At the PBEsol (partly with r²SCAN force constants) + T-matrix and Boltzmann transport level, Sc at the Ga position in zinc-blende gallium arsenide (neutral, 1e20 defects/cm³) (remark: the same calculation in r2SCAN missed its lab check; from a small supercell, whose images affect the defect strongly) shows a mean phonon-defect scattering rate from the mass change alone (0.5 THz) of 0.0017 ns⁻¹, a mean phonon-defect scattering rate from the mass change alone (1 THz) of 0.034 ns⁻¹, a mean phonon-defect scattering rate from the mass change alone (1.5 THz) of 0.29 ns⁻¹, a mean phonon-defect scattering rate from the mass change alone (2 THz) of 2.1 ns⁻¹, a mean phonon-defect scattering rate from the mass change alone (3 THz) of 8.5 ns⁻¹ and a mean phonon-defect scattering rate from the mass change alone (4 THz) of 1.2 ns⁻¹. At the HSE06 level, polar orthorhombic (Pca21) Hf0.5Zr0.5O2 with Ga on 6.25% of the cation sites and Ta on 6.25% of the cation sites (stress-free, one quasi-random Hf14Zr14Ga2Ta2O64 cell, single domain, axis 1 the long one and 3 along the polarization as counted from fluorite) (remark: not checked against measurements) shows an elastic constant C11 of 296 GPa, an elastic constant C22 of 394 GPa, an elastic constant C33 of 398 GPa, an elastic constant C23 of 128 GPa, an elastic constant C13 of 79 GPa and an elastic constant C12 of 111 GPa.